{"compound": "InMnMgO4", "space_group": "P4122", "method": "r²SCAN+U", "elastic constant C11 [GPa]": 277, "elastic constant C12 [GPa]": 69.5, "elastic constant C13 [GPa]": 129, "elastic constant C33 [GPa]": 195, "elastic constant C44 [GPa]": 81.2, "elastic constant C66 [GPa]": 23.9}
{"compound": "CrLiCs2S4", "space_group": "Fddd", "method": "r²SCAN+rVV10", "magnetization M [μ_B/atom]": 0.12}
{"compound": "NpNaRbBr6", "space_group": "P-31c", "method": "r²SCAN+U", "onset of opposite-spin states below the top of the valence band [eV]": 0.24, "CBM offset between the two spin channels [eV]": 0.80}
{"compound": "UNa2O2Se2", "space_group": "C2/m", "method": "r²SCAN shifted to the HSE06 gap+SOC", "computed E_onset − Eg [eV]": 0.13, "photon energy at which the direct absorption coefficient reaches 10 μm⁻¹ [eV]": 2.02, "direct absorption coefficient at 589 nm [per μm]": 12, "theoretical maximum power conversion efficiency of a 0.5 μm thick solar cell from direct absorption [%]": 24.9}
{"compound": "NpCuRbSe3", "space_group": "Cmcm", "method": "r²SCAN+rVV10", "energy above hull (E_hull) [meV per atom]": 0.0, "E_coh [eV per atom]": 4.36, "density [g/cm³]": 6.36, "ΔHf (incl. SOC) [eV per atom]": -1.359}
{"compound": "K3AgHf3S8", "space_group": "R-3m", "method": "r2SCAN", "energy above hull (E_hull) [meV per atom]": 67, "E_coh [eV per atom]": 4.76, "density [g/cm³]": 4.64, "ΔHf (incl. SOC) [eV per atom]": -1.550}
{"compound": "Ni2RuIrAl4", "space_group": "R-3m", "method": "r2SCAN", "ωp [eV]": 5.39, "root-mean-square Fermi velocity [×10⁵ m/s]": 5.56, "figure of merit ρ0λ [×10⁻¹⁶ Ω m²]": 11.0, "smallest principal plasma frequency [eV]": 5.17, "highest plasma frequency ωp in any direction [eV]": 5.50, "figure of merit ρλ along the optimal transport axis [×10⁻¹⁶ Ω m²]": 10.6}
{"compound": "ReCs2ClF5", "space_group": "I4mm", "method": "r2SCAN", "maximum spin moment within an atomic sphere [μB]": 1.43}
{"compound": "CH7CuN9", "space_group": "C2/c", "method": "r²SCAN+rVV10", "average Bader charge of Cu [e]": 1.16, "average Bader charge of C [e]": 1.08, "average Bader charge of N [e]": -0.56, "average Bader charge of H [e]": 0.40}
{"compound": "Sr2P7I", "space_group": "P213", "method": "r²SCAN+rVV10", "splitting of the top two valence bands [eV]": 0.00}
{"compound": "ScHf3Zr3N8", "space_group": "R-3m", "method": "r2SCAN", "reflectivity for light of wavelength 450 nm [%]": 17, "reflectivity for light of wavelength 550 nm [%]": 14, "reflectivity for light of wavelength 633 nm [%]": 21, "reflectivity for light of wavelength 650 nm [%]": 20}
{"compound": "Ti3La2O9", "space_group": "P-1", "method": "r²SCAN shifted to the HSE06 gap", "photon energy at which the direct absorption coefficient reaches 1 μm⁻¹ [eV]": 4.56, "computed E_onset − Eg [eV]": 0.33, "photon energy at which the direct absorption coefficient reaches 10 μm⁻¹ [eV]": 5.04, "direct absorption coefficient at 589 nm [per μm]": 0.00, "theoretical maximum power conversion efficiency of a 0.5 μm thick solar cell from direct absorption [%]": 0.0}
{"compound": "Cu2Hf3", "space_group": "I4/mmm", "method": "r2SCAN", "density of states at the Fermi energy including spin-orbit interaction [per eV per atom]": 0.66, "cohesive energy including spin-orbit coupling [eV per atom]": 5.26}
{"compound": "In6La5Ca", "space_group": "Cmmm", "method": "r2SCAN", "La 5d electron count per atom (filled states)": 2.2, "mean energy of the filled lanthanum 5d states measured from the Fermi level [eV]": -1.78, "La 4f electron count per atom (filled states)": 0.1, "mean energy of the filled lanthanum 4f states measured from the Fermi level [eV]": -0.98, "In 5s electron count per atom (filled states)": 1.3, "mean energy of the filled indium 5s states measured from the Fermi level [eV]": -5.36}
{"compound": "Zn4PtLa2Ge3", "space_group": "P-4m2", "method": "r2SCAN", "interband part of Im ε(ω) at a photon energy of 0.5 eV": 41, "interband part of Im ε(ω) at a photon energy of 0.75 eV": 25, "interband part of Im ε(ω) at a photon energy of 1 eV": 23, "interband part of Im ε(ω) at a photon energy of 1.25 eV": 22, "interband part of Im ε(ω) at a photon energy of 1.5 eV": 23, "interband part of Im ε(ω) at a photon energy of 2 eV": 25}
{"compound": "Al4ZnPt3La2", "space_group": "P-4m2", "method": "r2SCAN", "hyperbolic spectral bandwidth Δ(ħω) [eV]": 0.00, "average imaginary part of the interband relative permittivity (800–2500 nm)": 35}